DFT results

compound, space group, system, functional, remark, density of states within about 0.2 eV of the Fermi energy [states/eV per atom]
CaRh3Sn2, P6/mmm, on the lattice of CaRh3Ge2, PBEsol, doubtful, 0.259
W2Nb3C5, R-3m, -, r²SCAN, -, 0.393
Cu2Au6In, Immm, -, HSE06, -, 0.252
PbRh2S6, P-31m, -, LDA, -, 0.556